Simulation summary

## chalcopyrite SnZnAs$_2$, tantalum at the zinc position (TaZn), 1 out of 8
r2SCAN+D3(BJ) results
substitutional energy: 2.33 eV

## Nb$_5$TiC$_2$As$_2$ in Amm2, orthorhombic
r²SCAN results
density of states within about 0.4 eV of the Fermi energy: 0.481 states/eV per atom
mixing energy relative to Nb$_3$CAs and Ti$_3$CAs in the Cmcm structure: -27.45 meV/atom

## Sc$_2$S$_2$Se in Immm, orthorhombic, (100) facet, slab thickness = 14.9 Å
HSE12s results
ionization potential (IP): 5.63 eV

## ordered Mg$_{0.25}$Zn$_{0.75}$S$_{0.75}$Se$_{0.25}$ in P3m1, trigonal, (11$\bar{2}$0) facet, slab thickness = 9.7 Å
LDA results
E$_{vac}$ − E$_{CBM}$: 3.99 eV